Computed values

Q: What does ωB97X-D3(BJ) give for gaseous HfOI⁺ (singlet, cation of: iodooxohafnium)?
A: The Hf–O interatomic distance is 1.703 Å, the Hf–I interatomic distance is 2.592 Å and the I–Hf–O angle is 108 deg.

Q: What does PBE0-D3(BJ) give for gaseous Hf(OMe)4(C2H4)?
A: The Hf-O internuclear separation (center-ligand) is 1.913 Å, the shortest Hf-C bond length (center to ligand) is 3.585 Å, the longest hafnium-carbon distance from centre to ligand is 3.591 Å, the intrinsic atomic orbital charge on the central Hf is 1.57 e and the net Bader charge on the Hf center is 2.69 e.

Task: estimate the B3LYP-D4/C-PCM result for the first intermediate in the aqueous cleavage of the Hf-O bond of Hf(OH)2F-OHf(OH)3 (a cluster model of HfO2) by H2O2 (keeping its O-O bond) (3 further explicit waters, etchant at 1 mol/L, a path on which the metal first binds the new group; at this point: with the bond whole and a new group other than water on the metal).
Answer: Hf–O(leaving group) distance 2.151 Å

Task: estimate the ωB97X-D3(BJ) result for the transition state of the gas-phase reaction Hf(CH3O)(MeCp)2(CH3) + cyclo[OSiH2OSiH2] → Hf(OSiH2OSiH2OCH3)(MeCp)2(CH3) (singlet path, step 2 of 2; second reactant: a molecular model of a siloxane ring of two Si; surface modeled: silica).
Answer: scissile Hf–O bond distance 2.31 Å, Hf–O Mayer BO (bond cleaved in the reaction) 0.31, scissile Si–O bond distance 1.84 Å, Si–O Mayer BO (bond cleaved in the reaction) 0.68, Hf-O internuclear distance for the bond formed in going from reactants to products 2.15 Å and Hf-O Mayer bond order (bond formed by the reaction) 0.43

Q: What does ωB97X-D3(BJ) give for the transition state of the gas-phase reaction Hf(CH3O)(MeCp)2(CH3) + SiH3OH → Hf(OSiH3)(MeCp)2(CH3) + CH3OH (singlet path; second reactant: a molecular model of a lone silanol, in its smallest model; surface modeled: silica)?
A: The d(Hf–O) of the breaking bond is 2.15 Å, the breaking-bond Hf-O MBO is 0.64, the d(H–O) of the breaking bond is 1.14 Å, the breaking-bond H-O MBO is 0.51, the length of the forming Hf–O bond is 2.40 Å and the Hf–O Mayer bond order (forming bond) is 0.44.

Task: estimate the ωB97X-D3(BJ) result for the gas-phase reaction Hf(CH3O)3Cp + cyclo[OSiH2OSiH2OSiH2] → Hf(OSiH2OSiH2OSiH2OCH3)(CH3O)2Cp (second reactant: a molecular model of a siloxane ring of three Si; surface modeled: silica) (remark: the new group bends back onto the metal, which a surface may not allow; a species has a lower, rearranged form; the bond is only partly broken in the product).
Answer: Hf···O separation in the product after cleavage of this bond 2.41 Å, MBO(Hf···O) for the cleaved bond in the product 0.20, Hf–O internuclear separation for the product's new bond 2.03 Å, Mayer's bond order for the new hafnium-oxygen bond in the reaction product 0.69, Si–O internuclear separation for the product's new bond 1.68 Å and Mayer's bond order for the new silicon-oxygen bond in the reaction product 0.95

Q: What does ωB97X-D3(BJ) give for the gas-phase reaction Hf(N(CH3)2)3Cp + HOSiH2OSiH2OH → Hf(OSiH2OSiH2OH)(N(CH3)2)2Cp + HN(CH3)2 (second reactant: a molecular model of a pair of neighbouring silanols; surface modeled: silica)?
A: The newly formed Hf–O bond distance in product 1 is 1.97 Å, the Mayer bond order of the first product's new hafnium–oxygen bond is 0.97, the q_Hirshfeld(Hf) in product 1 is 0.68 e, the H-N distance (new bond, second product) is 1.01 Å and the BO_Mayer(H–N) of the new bond in product 2 is 0.98.

Task: estimate the ωB97X-D3(BJ) result for the transition state of the gas-phase reaction Hf(CH3O)(MeCp)2(CH3) + Si(NH2)4 → Hf(MeCp)2(CH3)(NH2) + Si(NH2)3(OCH3) (singlet path, step 1 of 2; second reactant: a molecular model of an amino group; surface modeled: silicon nitride).
Answer: scissile Hf–O bond distance 2.06 Å, Hf–O Mayer BO (bond cleaved in the reaction) 0.69, scissile Si–N bond distance 1.78 Å, Si–N Mayer BO (bond cleaved in the reaction) 0.94, Hf-N internuclear distance for the bond formed in going from reactants to products 2.56 Å and Hf-N Mayer bond order (bond formed by the reaction) 0.36

Q: What does B3LYP-D4/C-PCM give for the third TS in the Hf-O bond-breaking reaction between HF₂⁻(aq) and the HfO₂ model cluster Hf(OH)₃-OHf(OH)₃ (1 further explicit water, etchant at 1 mol/L, a path on which the metal first binds the new group; at this point: H transfer)?
A: The Hf–O(leaving group) distance is 2.190 Å and the modulus of the imaginary frequency ωi is 1249 cm⁻¹.

Q: What does ωB97X-D3(BJ) give for the product complex of the gas-phase reaction Hf(CH3O)3Cp + HOSiH2OSiH2OH → Hf(OSiH2OSiH2OH)(CH3O)2Cp + CH3OH (singlet; path: direct proton transfer from the second OH; second reactant: a molecular model of a pair of neighbouring silanols; surface modeled: silica)?
A: The scissile Hf–O bond distance is 2.37 Å, the Hf–O Mayer BO (bond cleaved in the reaction) is 0.33, the H-O distance (shorter bond that the reaction breaks) is 1.82 Å, the H-O Mayer bond order (shorter bond that the reaction breaks) is 0.09, the H-O distance (longer bond that the reaction breaks) is 3.31 Å and the H-O Mayer bond order (longer bond that the reaction breaks) is 0.00.

Task: estimate the ωB97X-D3(BJ) result for the transition state of the gas-phase reaction Hf(CH3O)(MeCp)2(CH3) + cyclo[NHSiH2NHSiH2] → Hf(NHSiH2NHSiH2OCH3)(MeCp)2(CH3) (singlet path, step 2 of 2; second reactant: a molecular model of a silazane ring of two Si; surface modeled: silicon nitride).
Answer: scissile Hf–O bond distance 2.80 Å, Hf–O Mayer BO (bond cleaved in the reaction) 0.11, scissile Si–N bond distance 2.38 Å, Si–N Mayer BO (bond cleaved in the reaction) 0.31, Hf-N internuclear distance for the bond formed in going from reactants to products 2.15 Å and Hf-N Mayer bond order (bond formed by the reaction) 0.80

Q: What does B3LYP-D4/C-PCM give for the TS2 structure for aqueous-phase Hf–O scission of Hf(OH)₃-OHf(OH)₃ (a molecular model of HfO₂) by the HF₂⁻ anion (3 further explicit waters, etchant at 1 mol/L, a path on which the metal first binds the new group; at this point: 2 H transfers)?
A: The Hf–O(leaving group) distance is 2.064 Å and the modulus of the imaginary frequency ωi is 1272 cm⁻¹.

Q: What does ωB97X-D3(BJ) give for the gas-phase reaction Hf(CH3O)(MeCp)2(CH3) + HOSiH2OSiH2OH → Hf(OSiH2OSiH2OH)(CH3O)(MeCp)2 + CH4 (second reactant: a molecular model of a pair of neighbouring silanols; surface modeled: silica)?
A: The newly formed Hf–O bond distance in product 1 is 1.99 Å, the Mayer bond order of the first product's new hafnium–oxygen bond is 0.92, the q_Hirshfeld(Hf) in product 1 is 0.64 e, the H-C distance (new bond, second product) is 1.10 Å and the BO_Mayer(H–C) of the new bond in product 2 is 1.00.

Task: estimate the B3LYP-D4/C-PCM result for the second transition state in the aqueous cleavage of the Hf-O bond of Hf(OH)3-OY(OH)2(H2O) (a cluster model of doped or mixed HfO2) by HCl (3 further explicit waters, etchant at 1 mol/L, its parts already together, a path on which the metal first binds the new group; at this point: Hf-O breaks).
Answer: Hf–O(leaving group) distance 3.076 Å and modulus of the imaginary frequency ωi 90 cm⁻¹

Task: estimate the ωB97X-D3(BJ) result for the gas-phase reaction Hf(CH3O)(MeCp)2(CH3) + Si(OH)(NH2)3 → Hf(OSi(NH2)3)(MeCp)2(CH3) + CH3OH (second reactant: a molecular model of a silanol on nitride; surface modeled: silicon nitride).
Answer: bond length r(Hf–O) (reactant 1, reacting bond) 1.95 Å, MBO of the reacting Hf–O bond in reactant 1 1.03, Hirshfeld charge of Hf in the first reactant 0.56 e, R_H–O (reacting bond in reactant 2) 0.96 Å and Mayer's bond order for the reacting hydrogen-oxygen bond in the second-listed reactant 0.94

Task: estimate the ωB97X-D3(BJ) result for the gas-phase reaction Hf(CH3O)3Cp + SiH3NHSiH3 → Hf(N(SiH3)2)(CH3O)2Cp + CH3OH (second reactant: a molecular model of an imide bridge; surface modeled: silicon nitride).
Answer: bond length r(Hf–O) (reactant 1, reacting bond) 1.94 Å, MBO of the reacting Hf–O bond in reactant 1 1.02, Hirshfeld charge of Hf in the first reactant 0.73 e, R_H–N (reacting bond in reactant 2) 1.01 Å and Mayer's bond order for the reacting hydrogen-nitrogen bond in the second-listed reactant 0.91

Task: estimate the B3LYP-D4/C-PCM result for the second intermediate in the aqueous cleavage of the Hf-O bond of Hf(OH)3-OTi(OH)3 (a cluster model of doped or mixed HfO2) by H2O2 (keeping its O-O bond) (3 further explicit waters, etchant at 1 mol/L, a path on which the metal first binds the new group; at this point: with the bond whole and a new group other than water on the metal).
Answer: Hf–O(leaving group) distance 2.249 Å

Task: estimate the B3LYP-D4/C-PCM result for the first intermediate in the cleavage of the Hf–O bond of the HfO₂ cluster model Hf(OH)₃-OHf(OH)₃ by H₂PO₄⁻ in water (3 further explicit waters, etchant at 1 mol/L, a path on which the metal first binds the new group; at this point: with the bond whole and a new group other than water on the metal).
Answer: Hf–O(leaving group) distance 1.996 Å

Task: estimate the PBE0-D3(BJ) result for gaseous Hf(OH) (remark: spin-orbit coupling is treated only roughly).
Answer: Hf-O internuclear separation (center-ligand) 1.857 Å, intrinsic atomic orbital charge on the central Hf 0.30 e and net Bader charge on the Hf center 0.66 e

Q: What does B3LYP-D4/C-PCM give for the fourth transition state in the aqueous cleavage of the Hf-O bond of Hf(OH)3-OHf(OH)3 (a cluster model of HfO2) by two HF (3 further explicit waters, etchant at 1 mol/L, its parts already together, a path on which the metal first binds the new group; at this point: Hf-O breaks)?
A: The Hf–O(leaving group) distance is 3.068 Å and the modulus of the imaginary frequency ωi is 86 cm⁻¹.

Task: estimate the B3LYP-D4/C-PCM result for the second transition state for Hf–O bond cleavage by aqueous F⁻ in the HfO₂ cluster model Hf(OH)₃-OHf(OH)₃ (3 further explicit waters, etchant at 1 mol/L, a path on which the metal first binds the new group; at this point: Hf-O breaks).
Answer: Hf–O(leaving group) distance 3.133 Å and modulus of the imaginary frequency ωi 97 cm⁻¹

Task: estimate the ωB97X-D3(BJ) result for the transition state of the gas-phase reaction Hf(CH3O)(MeCp)2(CH3) + Si(OH)(NH2)3 → Hf(OSi(NH2)3)(MeCp)2(CH3) + CH3OH (singlet path; second reactant: a molecular model of a silanol on nitride; surface modeled: silicon nitride).
Answer: d(Hf–O) of the breaking bond 2.18 Å, breaking-bond Hf-O MBO 0.61, d(H–O) of the breaking bond 1.17 Å, breaking-bond H-O MBO 0.44, length of the forming Hf–O bond 2.32 Å and Hf–O Mayer bond order (forming bond) 0.49

Task: estimate the B3LYP-D4/C-PCM result for the third transition state in the aqueous cleavage of the Hf-O bond of HfF3-OSi(OH)3 (a cluster model of a silicate of Hf) by HF2⁻ (3 further explicit waters, etchant at 1 mol/L, a path on which the metal first binds the new group; at this point: Hf-O breaks).
Answer: Hf–O(leaving group) distance 2.982 Å and modulus of the imaginary frequency ωi 131 cm⁻¹

Q: What does B3LYP-D4/C-PCM give for the fourth intermediate in the aqueous cleavage of the Hf-O bond of Hf(OH)3-OZr(OH)3 (a cluster model of doped or mixed HfO2) by H2O2 (keeping its O-O bond) (3 further explicit waters, etchant at 1 mol/L, a path on which the metal first binds the new group; at this point: with the bond whole and a new group other than water on the metal)?
A: The Hf–O(leaving group) distance is 2.483 Å.

Task: estimate the ωB97X-D3(BJ) result for the product complex of the gas-phase reaction Hf(CH3O)(MeCp)2(CH3) + Si(NH2)4 → Hf(MeCp)2(CH3)(NH2) + Si(NH2)3(OCH3) (singlet; second reactant: a molecular model of an amino group; surface modeled: silicon nitride).
Answer: scissile Hf–O bond distance 4.99 Å, Hf–O Mayer BO (bond cleaved in the reaction) 0.00, scissile Si–N bond distance 3.86 Å, Si–N Mayer BO (bond cleaved in the reaction) 0.00, Hf-N internuclear distance for the bond formed in going from reactants to products 2.06 Å and Hf-N Mayer bond order (bond formed by the reaction) 1.11

Task: estimate the ωB97X-D3(BJ) result for the gas-phase reaction Hf(N(CH3)2)4 + Si(OH)(NH2)3 → Hf(OSi(NH2)3)(N(CH3)2)3 + HN(CH3)2 (second reactant: a molecular model of a silanol on nitride; surface modeled: silicon nitride) (remark: the new group bends back onto the metal, which a surface may not allow).
Answer: newly formed Hf–O bond distance in product 1 2.04 Å, Mayer bond order of the first product's new hafnium–oxygen bond 0.84 and q_Hirshfeld(Hf) in product 1 0.72 e

Q: What does ωB97X-D3(BJ) give for the transition state of the gas-phase reaction Hf(CH3O)3Cp + SiH(NH2)3 → HfH(CH3O)2Cp + Si(NH2)3(OCH3) (singlet path; second reactant: a molecular model of a hydride on nitride; surface modeled: silicon nitride) (remark: another of the model's groups binds in the highest saddle, which may lie too low)?
A: The d(Hf–O) of the breaking bond is 2.28 Å, the breaking-bond Hf-O MBO is 0.37, the d(Si–H) of the breaking bond is 1.62 Å, the breaking-bond Si-H MBO is 0.63, the length of the forming Hf–H bond is 2.10 Å and the Hf–H Mayer bond order (forming bond) is 0.31.

Task: estimate the ωB97X-D3(BJ) result for the gas-phase reaction HfCpCl3 + Si(OH)(CH3)(OSiH3)2 → Hf(OSi(CH3)(OSiH3)2)Cl3 + CpH (second reactant: a molecular model of a silanol beside a methyl; surface modeled: a low-k organosilicate).
Answer: newly formed Hf–O bond distance in product 1 1.91 Å, Mayer bond order of the first product's new hafnium–oxygen bond 1.11, q_Hirshfeld(Hf) in product 1 0.69 e, H-C distance (new bond, second product) 1.11 Å and BO_Mayer(H–C) of the new bond in product 2 0.92

Q: What does B3LYP-D4/C-PCM give for the third transition state in the aqueous cleavage of the Hf-O bond of HfF3-OSi(OH)3 (a cluster model of a silicate of Hf) by H2O2 (keeping its O-O bond) (3 further explicit waters, etchant at 1 mol/L, a path on which the metal first binds the new group; at this point: Hf-O breaks)?
A: The Hf–O(leaving group) distance is 3.254 Å and the modulus of the imaginary frequency ωi is 48 cm⁻¹.

Task: estimate the B3LYP-D4/C-PCM result for aqueous-phase Hf(OH)₃-OZr(OH)₃ (reactant, before attack at the bond written as a dash).
Answer: Hf–O(leaving group) distance 1.969 Å

Q: What does B3LYP-D4/C-PCM give for the second transition state for Hf–O bond cleavage by aqueous Cl⁻ in the HfO₂ cluster model Hf(OH)₃-OHf(OH)₃ (3 further explicit waters, etchant at 1 mol/L, a path on which the metal first binds the new group; at this point: Hf-O breaks)?
A: The Hf–O(leaving group) distance is 3.177 Å and the modulus of the imaginary frequency ωi is 81 cm⁻¹.

Task: estimate the ωB97X-D3(BJ) result for the gas-phase reaction Hf(N(CH3)2)3Cp + HOSiH2OSiH2OH → Hf(OSiH2OSiH2OH)(N(CH3)2)3 + CpH (second reactant: a molecular model of a pair of neighbouring silanols; surface modeled: silica) (remark: the new group bends back onto the metal, which a surface may not allow; a species has a lower, rearranged form).
Answer: newly formed Hf–O bond distance in product 1 2.00 Å, Mayer bond order of the first product's new hafnium–oxygen bond 0.89 and q_Hirshfeld(Hf) in product 1 0.74 e